DFT results

Q: What does DFT-r2SCAN give for a neutral Ag antisite on the Al site (site 2 of 3) in Ti2AgAl3 (Amm2) (36-atom host supercell)?
A: The DOS within ~0.4 eV of EF is 0.536 states/eV per atom, the DOS spin polarization near EF is -6.17 %, the cell spin magnetic moment is 4.558 μB and the largest on-site spin moment is 0.716 μB.

Q: What does SOGGA11 give for Ti8V3CrIr4 (Pm-3m)?
A: The DOS within ~0.4 eV of EF is 1.260 states/eV per atom and the largest on-site spin moment is 0.000 μB.

Q: What does HISS give for Fe2Pt (Pnma)?
A: The DOS within ~0.4 eV of EF is 0.323 states/eV per atom, the DOS spin polarization near EF is -30.92 % and the largest on-site spin moment is 3.367 μB.

Task: estimate the optB88-vdW result for a neutral Mg-site vacancy (next to 12 Cu, 1 Mg and 3 Y) in Mg3YCu8 (P1) (36-atom host supercell).
Answer: DOS within ~0.4 eV of EF 0.461 states/eV per atom

Q: What does optB88-vdW give for NiAs-type AlP?
A: The DOS within ~0.4 eV of EF is 0.187 states/eV per atom.

Q: What does DFT-r2SCAN give for a neutral C antisite on the Si site in V2CSi (P6_3/mmc) (32-atom host supercell)?
A: The DOS within ~0.4 eV of EF is 0.545 states/eV per atom.

Q: What does optB88-vdW give for a neutral Pt antisite on the Bi site (site 2 of 2) in PtPd12Bi3 (P4/mmm) (32-atom host supercell)?
A: The DOS within ~0.4 eV of EF is 0.956 states/eV per atom.

Q: What does DFT-PBEsol give for a neutral Xe interstitial in Sr2PtZn7 (P-4m2) (30-atom host supercell)?
A: The DOS within ~0.4 eV of EF is 0.452 states/eV per atom.

Task: estimate the OFR2 result for Te-site Br (site 1 of 2) in Y8Bi3SbTe4 (R-3m) (1-in-8 replacement).
Answer: DOS within ~0.4 eV of EF 0.466 states/eV per atom

Q: What does N12 give for Zr6SnGeSi2 (Amm2)?
A: The DOS within ~0.4 eV of EF is 0.732 states/eV per atom and the excess enthalpy over a mechanical mixture of Cmmm Zr3GeSi and Cmmm Zr3SnSi is 8.435 meV/atom.

Task: estimate the DFT-PBEsol result for a neutral N-site vacancy in Hf3ZrCN3 (Pm-3m) (32-atom host supercell).
Answer: DOS within ~0.4 eV of EF 0.289 states/eV per atom

Task: estimate the rev-vdW-DF2 result for MoP2 (Cmc2_1).
Answer: DOS within ~0.4 eV of EF 0.179 states/eV per atom

Task: estimate the r²SCAN+rVV10 result for Cd4Pt4Si3Ge (Pm).
Answer: DOS within ~0.4 eV of EF 0.296 states/eV per atom

Q: What does DFT-HSE06 give for Y3NiAl3Ge2 (P31m)?
A: The DOS within ~0.4 eV of EF is 0.381 states/eV per atom.

Q: What does DFT-PBEsol give for a neutral Pd-site vacancy in Fe3PtPd2 (Cmmm) (36-atom host supercell)?
A: The DOS within ~0.4 eV of EF is 0.806 states/eV per atom, the DOS spin polarization near EF is -49.94 %, the cell spin magnetic moment is 58.6 μB and the largest on-site spin moment is 2.974 μB.

Q: What does DFT (LDA) give for a neutral In antisite on the Te site in Pd7InBi2Te2 (I4/mmm) (24-atom host supercell)?
A: The DOS within ~0.4 eV of EF is 0.399 states/eV per atom.